## Si(100)-(2×1), with one NH2 and one H on each dimer, and every NH2 on the same side of the row, N atom (in N2, which has no bond to the surface; bonded to N; one of 2 alike) of reacted N2O (split into N2 (with no bond to the surface) and O (on Si)), coverage 0.85 per nm²
r2SCAN+rVV10 results
remark: other products may be lower
internuclear distance of the nitrogen-nitrogen bond: 1.09 Å
height above the topmost non-hydrogen atom of the adsorbate-free surface: 1.6 Å